Formula  System  Functional  Remark  Result
low-density a-InGaZnO4 (ρ = 5.53 g/cm³)  O atom (bonded to 3 Ga; 3.97 Å from the defect) at an O vacancy (charge 0; the missing O was bonded to 1 Ga and 2 Zn; nearest metals Zn at 1.7 Å, Ga at 1.9 Å, Zn at 2.5 Å, Zn at 3.3 Å and Ga at 3.8 Å)  r²SCAN  such values missed their lab check; a learned potential made the glass; it may ionize in a larger cell  quadrupole coupling C_Q of ¹⁷O 4.51 MHz; field-gradient asymmetry η 0.65
amorphous SiO2 with 1.4 free OH per nm²  ligand transfer O* + Hhfac → O-H* + hfac*, which hands hfac to a top Si atom (originally bonded to 4 O), A = 1.45 nm² per surface cell  ωB97M-V//r²SCAN+rVV10  not checked against measurements; a higher saddle may lie on the way; one patch of a glass that a learned potential made; other bonds change too; the barrier may be largely the molecule's release from another site; the site is in a strained three-membered ring; the surface is metastable, as it has a lower form  reverse barrier 1.54 eV
amorphous HfO2 surface bearing 6.7 OH groups per nm²  reaction APTES → C9H22NO3Si* + H* (by N-H scission; APTES = (3-aminopropyl)triethoxysilane), slab cell with a surface area of 1.19 nm²  HSE06-D3(BJ)//r²SCAN+rVV10  not checked against measurements; one patch of a glass that a learned potential made  reaction energy (from the separated reactants to the adsorbed products, with the surface annealed) -1.33 eV